Simulation summary

- ZrNb5C6 (space group C2/m): r2SCAN ΔE_CO* (r2SCAN) -0.813 eV
- Ba2Pd17 (space group R-3m), (10-11) surface, slab: large: r2SCAN ΔE_CO* (r2SCAN) -2.32 eV
- Heusler Co2MnSb (space group Fm-3m), (110) surface: r2SCAN ΔE_CO* (r2SCAN) -2.13 eV, Ead of C using r²SCAN 1.69 eV, difference in adsorption energy (C minus CO) at the r2SCAN level 3.82 eV
- trititanium pentoxide (space group C2/m), (001) facet: r2SCAN ΔE_CO* (r2SCAN) -0.741 eV